Relaxed structures from a DFT study of these cases:
- a 2-atom Nb cluster on graphene
- a single Nb adatom on graphene
- a 3-atom Nb cluster on graphene
- a 4-atom Nb cluster on graphene
- a 5-atom Nb cluster on graphene
- a 6-atom Nb cluster on graphene

They can include metastable forms and reference structures, such as a clean host or a free molecule. Learned potentials proposed many of the starting structures, and made any amorphous part.

A slab (C50Nb3, net moment 1.2 μB), relaxed in PBEsol:
53
Lattice="12.294 0 0 6.147 10.6469 0 0 0 18.5294" pbc="T T F"
C 7.377 4.256 1.936
C 6.154 4.968 1.932
C 8.6 4.968 1.932
C 6.153 6.388 1.931
C 8.599 6.388 1.932
C 7.376 7.101 1.936
C 0 -0.001 2.012
C 2.459 0 2.011
C 4.918 0.002 2.014
C 7.376 0.002 2.026
C 9.835 0.002 2.014
C 1.229 0.708 2.026
C 3.688 0.708 2.014
C 6.147 0.71 2.011
C 8.606 0.71 2.012
C 11.065 0.708 2.014
C 3.693 2.124 2.016
C 6.15 2.127 1.983
C 8.604 2.127 1.984
C 11.06 2.123 2.017
C 4.923 2.834 1.982
C 7.377 2.838 1.964
C 9.831 2.834 1.983
C 4.93 4.253 1.96
C 9.824 4.253 1.961
C 3.707 4.963 1.984
C 11.047 4.963 1.984
C 3.707 6.394 1.984
C 11.046 6.395 1.987
C 4.93 7.104 1.96
C 9.822 7.104 1.961
C 4.922 8.522 1.982
C 7.376 8.519 1.964
C 9.83 8.523 1.983
C 6.149 9.229 1.983
C 8.603 9.23 1.983
C 11.06 9.234 2.017
C 15.987 9.233 2.017
C 1.23 2.122 2.054
C 2.463 2.827 2.057
C 12.29 2.827 2.057
C 2.476 4.244 2.062
C 12.277 4.243 2.064
C 13.523 4.961 2.09
C 13.524 6.396 2.091
C 12.277 7.113 2.063
C 14.77 7.114 2.063
C 12.29 8.53 2.057
C 14.757 8.53 2.057
C 13.523 9.235 2.054
Nb 12.357 5.682 4.094
Nb 14.697 5.682 4.086
Nb 13.526 5.696 6.223

A slab (C50Nb3, net moment 1.2 μB), relaxed in rev-vdW-DF2:
53
Lattice="12.3195 0 0 6.1598 10.669 0 0 0 18.5679" pbc="T T F"
C 7.392 4.265 1.947
C 6.166 4.979 1.942
C 8.618 4.979 1.942
C 6.166 6.402 1.942
C 8.618 6.402 1.941
C 7.392 7.116 1.946
C 0 0.001 2.016
C 2.464 0.001 2.016
C 4.928 0.001 2.017
C 7.392 -0.001 2.029
C 9.855 0.001 2.018
C 1.232 0.712 2.029
C 3.696 0.71 2.017
C 6.16 0.711 2.016
C 8.623 0.711 2.016
C 11.088 0.71 2.018
C 3.701 2.129 2.019
C 6.162 2.131 1.991
C 8.621 2.131 1.991
C 11.083 2.129 2.018
C 4.933 2.84 1.988
C 7.392 2.843 1.974
C 9.851 2.84 1.988
C 4.939 4.262 1.967
C 9.845 4.263 1.966
C 3.713 4.973 1.988
C 11.071 4.973 1.987
C 3.713 6.407 1.988
C 11.07 6.407 1.988
C 4.939 7.118 1.967
C 9.844 7.118 1.966
C 4.933 8.54 1.988
C 7.392 8.538 1.973
C 9.85 8.54 1.987
C 6.162 9.25 1.991
C 8.621 9.25 1.99
C 11.083 9.251 2.018
C 16.02 9.252 2.019
C 1.232 2.128 2.053
C 2.468 2.835 2.055
C 12.315 2.835 2.054
C 2.48 4.254 2.061
C 12.304 4.254 2.06
C 13.551 4.971 2.098
C 13.551 6.409 2.098
C 12.303 7.126 2.06
C 14.799 7.126 2.061
C 12.315 8.545 2.054
C 14.788 8.546 2.055
C 13.552 9.252 2.053
Nb 12.387 5.696 4.164
Nb 14.728 5.695 4.152
Nb 13.55 5.715 6.306

A slab (C50Nb4, net moment 2 μB), relaxed in r2SCAN+rVV10:
54
Lattice="12.2745 0 0 6.1372 10.63 0 0 0 18.5" pbc="T T F"
C 6.128 0.699 1.704
C 8.605 0.707 1.702
C 6.127 2.138 1.7
C 8.605 2.129 1.705
C 7.36 2.85 1.701
C 13.497 10.618 1.702
C 4.901 -0.001 1.923
C 4.899 2.836 1.915
C 9.824 2.842 1.925
C 7.369 4.262 1.915
C 13.506 9.201 1.908
C 15.965 10.621 1.909
C 3.67 0.712 1.988
C 11.051 0.706 2.022
C 3.67 2.124 1.983
C 11.05 2.128 2.026
C 4.907 4.254 2.018
C 9.823 4.264 1.988
C 6.137 4.965 2.018
C 8.601 4.97 1.983
C 12.276 8.5 2.021
C 14.736 8.496 1.974
C 11.043 9.211 2.025
C 15.961 9.203 1.975
C 2.455 0.002 2.071
C 1.226 0.709 2.098
C 1.227 2.125 2.098
C 2.451 2.833 2.068
C 12.275 2.836 2.095
C 12.274 4.252 2.095
C 14.726 4.252 2.09
C 3.677 4.962 2.086
C 11.046 4.961 2.072
C 13.5 4.959 2.106
C 3.683 6.376 2.09
C 6.139 6.383 2.086
C 8.595 6.38 2.067
C 11.047 6.38 2.097
C 13.502 6.377 2.089
C 4.91 7.084 2.09
C 7.367 7.089 2.09
C 9.821 7.087 2.098
C 12.274 7.082 2.09
C 14.729 7.085 2.062
C 4.912 8.502 2.062
C 7.367 8.504 2.105
C 9.818 8.504 2.094
C 6.138 9.211 2.089
C 8.592 9.213 2.094
C 6.141 10.628 2.09
Nb 6.619 0.112 3.947
Nb 8.869 1.413 3.944
Nb 6.637 2.677 3.951
Nb 7.39 1.371 6.088

A slab (C50Nb4, net moment 3 μB), relaxed in r2SCAN+rVV10:
54
Lattice="12.2745 0 0 6.1372 10.63 0 0 0 18.5" pbc="T T F"
C 8.612 2.115 1.939
C 2.45 -0.001 1.981
C 12.272 0.001 1.968
C 1.225 0.71 1.973
C 3.67 0.708 1.995
C 6.133 0.687 1.963
C 8.596 0.692 1.959
C 11.054 0.705 1.958
C 1.227 2.124 1.98
C 3.659 2.117 2.022
C 6.133 2.109 1.965
C 11.061 2.127 1.96
C 2.449 2.831 2.007
C 9.837 2.839 1.956
C 12.278 2.837 1.976
C 7.378 4.264 1.976
C 9.836 4.26 1.967
C 12.277 4.254 1.992
C 14.719 4.257 2.031
C 8.61 4.975 1.972
C 11.056 4.966 1.988
C 13.499 4.964 2.015
C 6.134 6.402 2.035
C 8.599 6.388 2.009
C 11.05 6.382 2.005
C 13.499 6.38 2.016
C 15.948 6.385 2.037
C 4.91 7.093 2.017
C 7.359 7.098 2.006
C 9.824 7.09 2.012
C 12.274 7.087 2.009
C 14.725 7.088 2.02
C 4.912 8.506 1.989
C 7.363 8.509 1.988
C 9.817 8.505 2.008
C 12.273 8.5 2.004
C 14.728 8.501 1.998
C 6.135 9.214 1.979
C 8.591 9.213 1.989
C 11.046 9.207 2.008
C 13.502 9.203 1.989
C 15.957 9.209 1.984
C 11.041 10.619 2
C 13.503 10.612 1.966
C 15.964 10.618 1.965
C 4.903 2.83 2.114
C 7.375 2.828 2.062
C 4.895 4.261 2.073
C 3.661 4.973 2.051
C 6.138 4.968 2.125
Nb 6.092 1.952 4.225
Nb 8.534 2.136 4.233
Nb 7.485 4.353 4.236
Nb 5.074 4.148 4.327

A slab (C50Nb4, net moment 1.1 μB), relaxed in r2SCAN+rVV10:
54
Lattice="12.2745 0 0 6.1372 10.63 0 0 0 18.5" pbc="T T F"
C 3.68 6.365 1.757
C 4.922 7.082 1.758
C 14.72 7.078 1.766
C 4.922 8.508 1.77
C 14.722 8.513 1.772
C 15.953 9.224 1.774
C 9.822 0.011 1.939
C 3.686 4.949 1.912
C 6.146 6.369 1.912
C 13.49 6.376 1.928
C 6.145 9.221 1.932
C 13.491 9.216 1.937
C 7.36 0.002 2.022
C 12.279 0.011 1.987
C 8.592 0.714 2.023
C 11.053 0.718 1.989
C 4.912 2.832 2.042
C 2.456 4.248 2.021
C 4.917 4.242 1.963
C 7.366 4.249 2.041
C 6.143 4.949 1.963
C 13.498 4.96 2.026
C 7.368 7.084 2.02
C 12.262 7.088 1.982
C 7.368 8.507 2.026
C 12.263 8.503 1.985
C 2.456 0.001 2.078
C 4.908 0 2.074
C 1.228 0.711 2.058
C 3.682 0.708 2.086
C 6.134 0.71 2.071
C 1.228 2.128 2.083
C 3.682 2.124 2.07
C 6.139 2.125 2.068
C 8.593 2.13 2.072
C 11.049 2.128 2.059
C 2.456 2.83 2.075
C 7.365 2.833 2.068
C 9.82 2.836 2.075
C 12.276 2.836 2.084
C 9.82 4.252 2.085
C 12.27 4.251 2.08
C 8.594 4.96 2.069
C 11.046 4.96 2.077
C 8.595 6.375 2.073
C 11.045 6.379 2.054
C 9.818 7.087 2.079
C 9.817 8.504 2.081
C 8.595 9.216 2.08
C 11.044 9.213 2.056
Nb 15.211 6.452 4.042
Nb 5.202 7.755 4.051
Nb 15.254 8.999 4.069
Nb 16.039 7.626 6.147

A slab (C50Nb4, net moment 1.9 μB), relaxed in r2SCAN+rVV10:
54
Lattice="12.2745 0 0 6.1372 10.63 0 0 0 18.5" pbc="T T F"
C 6.128 0.698 1.705
C 8.606 0.706 1.7
C 6.128 2.137 1.71
C 8.605 2.128 1.708
C 7.359 2.848 1.712
C 13.498 10.616 1.698
C 4.899 2.836 1.922
C 9.826 2.843 1.922
C 7.369 4.262 1.923
C 13.506 9.202 1.907
C 11.036 10.629 1.919
C 15.964 10.621 1.91
C 3.67 0.711 1.985
C 11.05 0.706 2.02
C 3.67 2.124 1.985
C 11.05 2.128 2.024
C 4.906 4.254 2.024
C 9.824 4.264 1.986
C 6.137 4.965 2.024
C 8.6 4.971 1.986
C 12.275 8.5 2.019
C 14.738 8.494 1.973
C 11.044 9.211 2.023
C 15.961 9.201 1.974
C 2.453 0.001 2.068
C 1.226 0.71 2.096
C 13.5 2.125 2.096
C 2.453 2.834 2.068
C 12.277 2.837 2.092
C 2.454 4.252 2.091
C 12.275 4.253 2.092
C 3.679 4.962 2.088
C 11.047 4.963 2.069
C 13.502 4.961 2.105
C 3.684 6.377 2.09
C 6.138 6.382 2.088
C 8.594 6.38 2.068
C 11.047 6.38 2.096
C 13.503 6.377 2.088
C 4.91 7.085 2.09
C 7.365 7.088 2.091
C 9.821 7.088 2.096
C 12.276 7.083 2.088
C 14.731 7.085 2.06
C 4.91 8.502 2.061
C 7.365 8.504 2.105
C 9.816 8.503 2.091
C 6.138 9.211 2.088
C 8.591 9.213 2.092
C 6.14 10.627 2.089
Nb 6.624 0.11 3.946
Nb 8.864 1.406 3.943
Nb 6.632 2.686 3.96
Nb 7.384 1.374 6.084

A slab (C50Nb4), relaxed in PBEsol:
54
Lattice="12.294 0 0 6.147 10.6469 0 0 0 18.5294" pbc="T T F"
C 8.627 2.118 1.756
C 6.14 0.686 1.909
C 8.609 0.699 1.907
C 11.075 0.704 1.94
C 6.142 2.112 1.902
C 11.083 2.127 1.95
C 9.846 2.842 1.907
C 7.389 4.272 1.904
C 9.848 4.269 1.944
C 8.623 4.987 1.911
C 13.521 10.63 1.943
C 15.993 10.632 1.95
C -0.001 0 1.969
C 2.452 -0.001 1.988
C 1.227 0.711 1.987
C 3.672 0.707 2.001
C 1.229 2.127 2.012
C 7.39 2.831 1.966
C 12.297 2.84 2
C 12.297 4.263 2.023
C 11.074 4.975 2.002
C 8.61 6.405 1.986
C 11.066 6.392 2.017
C 7.371 7.113 2.002
C 9.836 7.103 2.009
C 12.293 7.099 2.035
C 4.92 8.519 2.012
C 7.373 8.524 1.989
C 9.83 8.521 2.011
C 12.291 8.515 2.017
C 14.751 8.513 2.023
C 6.144 9.228 1.987
C 8.604 9.228 1.988
C 11.06 9.224 2.009
C 13.522 9.216 2.002
C 15.983 9.225 2
C 11.052 10.635 1.984
C 3.664 2.117 2.066
C 2.455 2.834 2.058
C 4.909 4.264 2.135
C 14.746 4.263 2.097
C 3.667 4.981 2.126
C 13.52 4.971 2.066
C 6.145 6.415 2.067
C 13.52 6.39 2.061
C 15.975 6.392 2.098
C 4.92 7.104 2.059
C 14.749 7.1 2.066
C 4.916 2.825 2.158
C 6.158 4.977 2.159
Nb 8.732 2.054 3.955
Nb 6.271 1.867 4.082
Nb 7.662 4.281 4.084
Nb 5.238 4.073 4.29

A slab (C50Nb4), relaxed in rev-vdW-DF2:
54
Lattice="12.3195 0 0 6.1598 10.669 0 0 0 18.5679" pbc="T T F"
C 8.643 2.123 1.815
C 6.154 0.689 1.935
C 8.627 0.699 1.929
C 11.097 0.706 1.943
C 6.155 2.117 1.949
C 9.868 2.848 1.929
C 7.405 4.28 1.95
C 8.64 4.995 1.936
C -0.001 0 1.968
C 2.458 0 1.988
C 1.23 0.714 1.985
C 3.681 0.708 2.003
C 1.232 2.132 2.006
C 11.105 2.132 1.954
C 7.405 2.838 2.006
C 12.322 2.846 1.994
C 9.869 4.277 1.953
C 12.322 4.272 2.015
C 11.096 4.985 1.997
C 8.628 6.417 1.991
C 11.088 6.405 2.013
C 7.387 7.127 2.003
C 9.856 7.117 2.007
C 12.317 7.114 2.028
C 4.93 8.536 2.006
C 7.389 8.541 1.988
C 9.851 8.538 2.007
C 12.317 8.533 2.012
C 14.781 8.531 2.015
C 6.157 9.247 1.986
C 8.623 9.247 1.987
C 11.083 9.244 2.006
C 13.55 9.236 1.997
C 16.016 9.243 1.995
C 11.077 10.658 1.99
C 13.55 10.653 1.953
C 16.026 10.654 1.954
C 3.673 2.123 2.063
C 2.461 2.841 2.051
C 14.776 4.272 2.086
C 3.675 4.991 2.121
C 13.548 4.982 2.054
C 6.158 6.427 2.064
C 13.547 6.404 2.051
C 16.008 6.405 2.087
C 4.93 7.117 2.052
C 14.78 7.115 2.055
C 4.923 2.833 2.164
C 4.918 4.273 2.157
C 6.168 4.989 2.165
Nb 8.727 2.072 4.061
Nb 6.262 1.884 4.175
Nb 7.657 4.303 4.177
Nb 5.23 4.093 4.364

A slab (C50Nb4, net moment 1.4 μB), relaxed in PBEsol:
54
Lattice="12.294 0 0 6.147 10.6469 0 0 0 18.5294" pbc="T T F"
C 3.686 6.374 1.688
C 4.932 7.093 1.689
C 14.743 7.089 1.706
C 4.931 8.522 1.708
C 14.743 8.527 1.717
C 15.979 9.241 1.719
C 9.84 0.008 1.936
C 3.694 4.958 1.897
C 6.153 6.378 1.898
C 13.512 6.389 1.921
C 6.152 9.237 1.923
C 13.514 9.227 1.934
C 7.374 0 2.038
C 12.298 0.013 1.987
C 8.607 0.712 2.039
C 11.073 0.72 1.991
C 4.927 4.247 1.958
C 2.462 4.258 2.03
C 6.153 4.955 1.958
C 13.521 4.971 2.036
C 7.376 7.095 2.03
C 12.28 7.101 1.985
C 7.376 8.521 2.036
C 12.281 8.516 1.988
C 2.459 0.001 2.098
C 4.916 0 2.095
C 1.23 0.714 2.072
C 3.688 0.709 2.107
C 6.144 0.709 2.094
C 1.231 2.133 2.103
C 3.689 2.128 2.088
C 6.149 2.127 2.088
C 8.608 2.132 2.095
C 11.067 2.132 2.074
C 2.461 2.836 2.096
C 4.92 2.837 2.054
C 7.377 2.836 2.088
C 9.836 2.84 2.096
C 12.296 2.842 2.104
C 7.377 4.255 2.054
C 9.835 4.259 2.107
C 12.291 4.26 2.102
C 8.607 4.968 2.088
C 11.063 4.969 2.097
C 8.607 6.385 2.095
C 11.061 6.39 2.071
C 9.831 7.098 2.102
C 9.831 8.517 2.103
C 8.606 9.23 2.102
C 11.061 9.226 2.072
Nb 15.237 6.45 3.907
Nb 5.23 7.772 3.91
Nb 15.274 9.027 3.957
Nb 16.06 7.659 5.989

A slab (C50Nb4, net moment 1 μB), relaxed in rev-vdW-DF2:
54
Lattice="12.3195 0 0 6.1598 10.669 0 0 0 18.5679" pbc="T T F"
C 3.694 6.388 1.754
C 4.94 7.107 1.753
C 14.775 7.105 1.78
C 4.939 8.539 1.777
C 14.775 8.544 1.794
C 16.012 9.258 1.792
C 3.7 4.967 1.91
C 6.168 6.392 1.909
C 13.54 6.4 1.94
C 6.167 9.257 1.937
C 7.388 0.002 2.036
C 9.859 0.01 1.953
C 12.324 0.012 1.991
C 8.624 0.716 2.035
C 11.094 0.721 1.995
C 4.93 2.842 2.041
C 2.466 4.265 2.026
C 4.936 4.256 1.957
C 7.393 4.264 2.041
C 6.166 4.966 1.957
C 13.548 4.979 2.034
C 7.393 7.11 2.026
C 12.307 7.115 1.995
C 7.393 8.538 2.033
C 12.308 8.534 1.999
C 13.541 9.249 1.956
C 2.464 0.001 2.086
C 4.926 0 2.084
C 1.232 0.715 2.063
C 3.696 0.711 2.093
C 6.157 0.712 2.079
C 1.233 2.136 2.089
C 3.696 2.132 2.074
C 6.162 2.132 2.072
C 8.625 2.137 2.079
C 11.089 2.137 2.065
C 2.466 2.841 2.081
C 7.392 2.843 2.072
C 9.856 2.847 2.082
C 12.321 2.847 2.091
C 9.856 4.268 2.094
C 12.316 4.268 2.089
C 8.625 4.978 2.075
C 11.087 4.979 2.087
C 8.626 6.398 2.082
C 11.085 6.403 2.066
C 9.853 7.113 2.091
C 9.853 8.535 2.092
C 8.626 9.25 2.089
C 11.084 9.246 2.067
Nb 15.288 6.446 4.038
Nb 5.265 7.769 4.031
Nb 15.345 8.997 4.107
Nb 16.163 7.592 6.132

A slab (C50Nb5, net moment 3 μB), relaxed in r2SCAN+rVV10:
55
Lattice="12.2745 0 0 6.1372 10.63 0 0 0 18.5" pbc="T T F"
C 1.211 0.711 1.889
C 3.694 0.702 1.874
C 13.492 2.131 1.908
C 2.445 2.849 1.893
C 12.256 2.846 1.92
C 4.927 2.85 1.914
C 9.829 8.489 1.937
C 8.591 9.187 1.877
C 11.067 10.618 1.94
C 6.152 0.706 2.009
C 11.032 0.708 2.029
C 3.687 2.134 1.993
C 6.154 2.127 1.97
C 8.595 2.124 2.011
C 11.039 2.13 1.967
C 7.377 2.836 1.984
C 9.818 2.836 1.982
C 4.915 4.271 1.986
C 7.37 4.254 1.982
C 9.821 4.25 1.965
C 12.267 4.254 1.958
C 14.725 4.276 1.986
C 3.683 4.979 2.035
C 6.143 4.968 2.018
C 8.592 4.959 1.973
C 11.044 4.959 1.972
C 13.498 4.973 2.012
C 8.592 6.369 1.969
C 11.049 6.375 1.99
C 7.362 7.075 2.012
C 9.826 7.072 1.959
C 12.277 7.087 2.038
C 7.353 8.491 1.983
C 12.284 8.496 2.049
C 6.124 9.205 2.049
C 11.058 9.201 1.989
C 8.588 10.619 1.976
C 18.391 10.623 2.005
C 9.816 -0.001 2.081
C 8.592 0.709 2.06
C 6.136 6.38 2.055
C 13.502 6.384 2.061
C 15.957 6.388 2.089
C 4.909 7.089 2.09
C 14.728 7.092 2.096
C 14.73 8.505 2.107
C 17.177 8.502 2.102
C 13.505 9.211 2.08
C 15.953 9.213 2.109
C 13.512 10.627 2.065
Nb 3.967 0.521 4.099
Nb 1.12 0.61 4.136
Nb 2.459 2.941 4.148
Nb 8.456 9.225 4.128
Nb 4.794 2.901 4.173

A slab (C50Nb5, net moment 1 μB), relaxed in r2SCAN+rVV10:
55
Lattice="12.2745 0 0 6.1372 10.63 0 0 0 18.5" pbc="T T F"
C 9.82 0.016 1.596
C 15.956 9.197 1.596
C 8.586 0.72 1.739
C 11.057 0.725 1.709
C 4.916 8.492 1.741
C 14.72 8.488 1.707
C 0.007 0.004 1.905
C 8.588 2.137 1.89
C 11.054 2.136 1.873
C 9.82 2.847 1.914
C 3.682 6.366 1.914
C 4.913 7.076 1.891
C 14.722 7.076 1.872
C 6.14 9.216 1.93
C 13.495 9.209 1.902
C 13.499 10.627 1.928
C 7.355 2.843 2.009
C 12.286 2.843 1.994
C 7.366 4.251 2.047
C 9.82 4.259 2.032
C 12.275 4.253 2.036
C 3.681 4.953 2.032
C 6.136 4.962 2.047
C 13.5 4.959 2.036
C 6.146 6.37 2.01
C 13.491 6.369 1.993
C 1.228 0.713 2.073
C 6.134 0.713 2.09
C 3.683 2.126 2.147
C 6.137 2.129 2.075
C 13.503 2.132 2.058
C 2.455 2.837 2.103
C 4.907 2.835 2.112
C 2.454 4.249 2.056
C 4.909 4.25 2.064
C 8.593 4.963 2.064
C 11.047 4.964 2.056
C 8.594 6.378 2.112
C 11.047 6.376 2.102
C 7.365 7.084 2.076
C 9.819 7.086 2.147
C 12.274 7.08 2.057
C 7.367 8.5 2.092
C 12.274 8.499 2.072
C 2.453 0.002 2.176
C 4.912 0.001 2.18
C 3.681 0.709 2.195
C 9.822 8.504 2.195
C 8.589 9.211 2.181
C 11.049 9.21 2.175
Nb 9.852 0.812 3.789
Nb 15.918 8.4 3.789
Nb 17.961 9.884 4.37
Nb 13.944 9.957 4.365
Nb 15.951 9.921 5.947

A slab (C50Nb5, net moment 3 μB), relaxed in r2SCAN+rVV10:
55
Lattice="12.2745 0 0 6.1372 10.63 0 0 0 18.5" pbc="T T F"
C 0.004 0.002 2.019
C 2.455 0.004 2.011
C 1.229 0.71 2.017
C 3.68 0.707 2.005
C 6.129 0.7 1.998
C 8.595 0.68 1.993
C 11.054 0.701 2.009
C 1.231 2.124 2.012
C 3.673 2.121 1.999
C 6.118 2.109 1.985
C 11.069 2.11 2.006
C 2.452 2.834 2.005
C 4.891 2.824 1.985
C 7.353 2.817 1.994
C 9.837 2.82 1.988
C 12.288 2.832 2.009
C 4.886 4.244 1.985
C 9.841 4.248 2.023
C 14.725 4.249 2.001
C 12.287 4.253 2.002
C 3.671 4.958 1.998
C 6.115 4.96 1.993
C 8.602 4.966 1.962
C 11.068 4.967 2.011
C 13.504 4.961 1.996
C 8.6 6.398 2.021
C 11.057 6.384 2.01
C 13.503 6.38 1.981
C 15.949 6.387 1.978
C 4.887 7.104 1.993
C 7.361 7.109 1.987
C 9.835 7.101 2.01
C 12.283 7.092 1.988
C 14.727 7.088 1.966
C 7.362 8.53 2.005
C 9.826 8.514 2.002
C 12.277 8.504 1.981
C 14.728 8.503 1.958
C 17.176 8.508 1.976
C 6.134 9.223 2.009
C 8.596 9.226 2.008
C 11.048 9.214 1.996
C 13.502 9.21 1.966
C 15.953 9.21 1.959
C 11.042 10.628 2.001
C 13.506 10.619 1.978
C 15.956 10.621 1.976
C 8.601 2.111 2.081
C 7.36 4.25 2.086
C 6.129 6.393 2.08
Nb 8.833 5.101 4.144
Nb 7.372 2.785 4.246
Nb 6.097 4.991 4.245
Nb 9.736 2.737 4.257
Nb 7.235 7.064 4.256

A slab (C50Nb5), relaxed in r2SCAN+rVV10:
55
Lattice="12.2745 0 0 6.1372 10.63 0 0 0 18.5" pbc="T T F"
C 2.449 0.011 1.71
C 3.679 0.726 1.686
C 9.816 8.486 1.683
C 8.586 9.202 1.709
C 4.918 0.005 1.773
C 11.056 9.207 1.77
C 1.215 0.711 1.901
C 6.147 0.716 1.935
C 3.685 2.137 1.884
C 9.822 7.076 1.88
C 7.353 8.501 1.9
C 12.285 8.496 1.93
C 7.366 0.004 2.049
C 6.144 2.136 1.981
C 13.496 2.126 2.016
C 2.456 2.839 2.017
C 4.917 2.844 1.973
C 8.594 6.374 2.015
C 11.055 6.369 1.968
C 7.359 7.086 2.015
C 12.282 7.077 1.975
C 6.125 9.214 1.967
C 13.503 9.208 2.047
C 18.399 10.628 1.967
C 9.817 0 2.099
C 8.595 0.712 2.103
C 11.044 0.708 2.061
C 8.594 2.126 2.096
C 11.045 2.126 2.088
C 7.366 2.836 2.067
C 9.82 2.834 2.105
C 12.271 2.835 2.087
C 9.819 4.25 2.087
C 2.457 4.257 2.088
C 4.912 4.253 2.063
C 7.366 4.253 2.094
C 12.276 4.251 2.091
C 3.682 4.963 2.087
C 6.139 4.962 2.093
C 8.594 4.955 2.089
C 11.049 4.96 2.06
C 13.503 4.959 2.091
C 3.683 6.379 2.104
C 6.133 6.377 2.087
C 13.503 6.376 2.063
C 4.908 7.087 2.088
C 14.731 7.086 2.094
C 14.732 8.501 2.101
C 17.181 8.505 2.06
C 15.954 9.213 2.099
Nb 2.924 0.668 3.925
Nb 9.056 8.535 3.92
Nb 11.33 9.911 4.042
Nb 7.798 9.915 5.764
Nb 10.059 9.914 6.096

A slab (C50Nb5, net moment 2.4 μB), relaxed in PBEsol:
55
Lattice="12.294 0 0 6.147 10.6469 0 0 0 18.5294" pbc="T T F"
C 0.004 0.002 2.015
C 2.459 0.004 2.013
C 1.231 0.711 2.014
C 3.686 0.708 2.012
C 6.139 0.7 2.007
C 8.61 0.68 1.996
C 11.072 0.702 2.005
C 1.233 2.128 2.013
C 3.678 2.124 2.008
C 6.127 2.112 1.997
C 11.087 2.114 1.999
C 2.456 2.838 2.012
C 4.899 2.829 1.999
C 7.366 2.822 1.987
C 9.853 2.823 1.962
C 12.308 2.836 2.01
C 4.893 4.25 1.997
C 9.856 4.252 2.032
C 12.306 4.26 2.011
C 14.749 4.256 2.01
C 3.677 4.967 2.007
C 6.127 4.968 1.987
C 8.615 4.974 1.953
C 11.088 4.975 2.029
C 13.526 4.97 2.006
C 8.611 6.41 2.031
C 11.075 6.394 2.031
C 13.524 6.39 1.993
C 15.974 6.396 1.985
C 4.894 7.116 1.995
C 7.372 7.121 1.961
C 9.852 7.114 2.028
C 12.303 7.103 2.003
C 14.75 7.1 1.974
C 7.374 8.545 1.999
C 9.842 8.527 2.011
C 12.296 8.518 1.993
C 14.751 8.517 1.963
C 17.203 8.521 1.973
C 6.144 9.238 2.005
C 8.61 9.241 2.01
C 11.066 9.229 2.006
C 13.523 9.224 1.975
C 15.978 9.225 1.958
C 11.059 10.645 2.01
C 13.526 10.636 1.986
C 15.981 10.637 1.974
C 8.616 2.114 2.072
C 7.373 4.257 2.071
C 6.139 6.404 2.071
Nb 8.843 5.106 4.109
Nb 7.394 2.797 4.205
Nb 9.759 2.755 4.192
Nb 6.119 5.005 4.204
Nb 7.264 7.075 4.192

A slab (C50Nb5, net moment 2.4 μB), relaxed in rev-vdW-DF2:
55
Lattice="12.3195 0 0 6.1598 10.669 0 0 0 18.5679" pbc="T T F"
C 0.003 0.002 2.021
C 2.464 0.003 2.015
C 1.234 0.712 2.019
C 3.694 0.709 2.01
C 6.153 0.703 2.005
C 8.628 0.684 2
C 11.095 0.704 2.013
C 1.235 2.132 2.015
C 3.687 2.129 2.005
C 6.141 2.118 1.999
C 11.11 2.119 2.014
C 2.461 2.844 2.01
C 4.911 2.835 1.995
C 7.382 2.828 2.012
C 9.874 2.831 1.997
C 12.333 2.843 2.013
C 4.904 4.26 1.998
C 9.875 4.263 2.038
C 12.33 4.269 2.007
C 14.779 4.264 2.006
C 3.685 4.976 2.005
C 6.14 4.98 2.012
C 8.631 4.984 1.979
C 11.107 4.985 2.019
C 13.553 4.979 2.001
C 8.63 6.421 2.037
C 11.098 6.408 2.018
C 13.552 6.403 1.987
C 16.008 6.409 1.985
C 4.905 7.131 2
C 7.388 7.136 1.996
C 9.871 7.127 2.019
C 12.328 7.117 1.994
C 14.781 7.113 1.973
C 9.863 8.544 2.007
C 12.321 8.535 1.987
C 14.781 8.534 1.964
C 17.239 8.54 1.98
C 7.39 8.562 2.014
C 11.089 9.248 2.001
C 13.551 9.244 1.973
C 16.011 9.244 1.963
C 6.157 9.256 2.013
C 8.629 9.259 2.013
C 11.083 10.668 2.006
C 13.555 10.659 1.986
C 16.015 10.659 1.98
C 8.635 2.118 2.088
C 7.386 4.264 2.086
C 6.151 6.419 2.088
Nb 8.863 5.118 4.165
Nb 9.774 2.748 4.275
Nb 7.4 2.796 4.267
Nb 6.12 5.011 4.266
Nb 7.264 7.091 4.274

A slab (C50Nb5), relaxed in PBEsol:
55
Lattice="12.294 0 0 6.147 10.6469 0 0 0 18.5294" pbc="T T F"
C 3.687 0.731 1.628
C 9.834 8.496 1.627
C 2.454 0.012 1.675
C 4.926 0.006 1.726
C 8.601 9.216 1.674
C 11.072 9.223 1.725
C 1.218 0.71 1.907
C 6.155 0.717 1.93
C 3.692 2.138 1.871
C 9.839 7.09 1.871
C 7.366 8.518 1.906
C 12.301 8.511 1.928
C 6.154 2.14 1.981
C 13.519 2.127 2.033
C 2.461 2.841 2.028
C 4.928 2.85 1.97
C 8.608 6.386 2.028
C 11.075 6.378 1.97
C 7.372 7.1 2.032
C 12.3 7.088 1.98
C 6.133 9.23 1.975
C 18.427 10.644 1.976
C 7.375 0.004 2.055
C 9.831 -0.001 2.11
C 8.607 0.713 2.114
C 11.059 0.709 2.071
C 8.607 2.13 2.108
C 11.063 2.128 2.102
C 7.378 2.842 2.078
C 9.835 2.839 2.118
C 12.29 2.839 2.107
C 2.462 4.263 2.107
C 4.92 4.259 2.072
C 7.378 4.261 2.111
C 9.835 4.257 2.101
C 12.296 4.257 2.11
C 3.688 4.971 2.101
C 6.149 4.971 2.109
C 8.609 4.964 2.107
C 11.068 4.968 2.072
C 13.526 4.966 2.111
C 3.688 6.389 2.118
C 6.143 6.389 2.107
C 13.525 6.386 2.077
C 4.916 7.099 2.102
C 14.754 7.098 2.107
C 14.753 8.515 2.114
C 17.207 8.519 2.07
C 13.522 9.223 2.054
C 15.978 9.227 2.11
Nb 2.919 0.729 3.821
Nb 9.066 8.498 3.82
Nb 11.307 9.937 3.959
Nb 7.694 9.937 5.507
Nb 9.945 9.935 5.972
